| Compound | Case | Theory | Remark | Transition level above valence band of GaAs (+1/0) [eV] |
|---|---|---|---|---|
| As vacancy near the interface of Al<sub>2</sub>O<sub>3</sub> on As-terminated GaAs(001) | at a depth of 0.7 Å in GaAs, measured from interface 1 between its upper As-terminated (001) face and Al<sub>2</sub>O<sub>3</sub> | r2SCAN | one site in one model; one charge is only metastable; the defect moves or rebonds away from this site; includes a wider rearrangement of the stack; the same calculation in HSE06 missed its lab check | -0.22 |